gaseous tris(dimethylamido)(methyl)tin (SnMe(NMe2)3), C atom (bonded to 3 H and Sn), isolated molecule by r2SCAN on r2SCAN+rVV10 geometries -> ground-state partial charge on C from Bader analysis -0.38 e, atoms-in-molecules (AIM) charge on C with the core vacancy present and its charge counted -1.22 e
Ir(111) with one fcc-bound O atom per four top-layer Ir atoms (2×2 periodicity), C atom (bonded to H, C and N, and to O of the surface) of intact adsorbed pyrrole, coverage 0.98 per nm² by r2SCAN on r2SCAN+rVV10 geometries (remark: a bond of the surface opens) -> ground-state partial charge on C from Bader analysis 0.91 e, atoms-in-molecules (AIM) charge on C with the core vacancy present and its charge counted -0.17 e, ΔN_Bader of the adsorbate (core-hole state minus ground state, overestimates charge transfer) 1.19
bare TiN(100), C atom (in C5H5Ru; bonded to H, 2 C and Ru; one of 5 alike) of the adsorbed product of the step RuCp2 → Ru(C5H5)* + C5H5*, coverage 0.86 per nm² by r2SCAN on r2SCAN+rVV10 geometries (remark: the product may have lower forms) -> ground-state partial charge on C from Bader analysis -0.20 e, atoms-in-molecules (AIM) charge on C with the core vacancy present and its charge counted -1.23 e, ΔN_Bader of the adsorbate (core-hole state minus ground state, overestimates charge transfer) 0.82
clean C54-TiSi2(001), C atom (bonded to 3 H and C) of intact adsorbed GaEt3, coverage 0.64 per nm² by r2SCAN on r2SCAN+rVV10 geometries (remark: the thin slab distorts; the surface is metastable, as it has a lower form; at best metastable, as a reacted form is lower) -> ground-state partial charge on C from Bader analysis 0.04 e, atoms-in-molecules (AIM) charge on C with the core vacancy present and its charge counted -1.11 e, ΔN_Bader of the adsorbate (core-hole state minus ground state, overestimates charge transfer) 0.43